TaNiGe (Pnma, no. 62) | r2SCAN | average volume per atom 14.0 Å³/atom
BiAlSe₃ (Ama2, no. 40) | r²SCAN+rVV10 | average volume per atom 29.2 Å³/atom
Sb₁₅IF₄₈ (Cm, no. 8), ISPIN = 1 | optB86b-vdW | average volume per atom 15.9 Å³/atom
CsGa3Te4 (Cmmm) | r²SCAN+rVV10 | average volume per atom 34.2 Å³/atom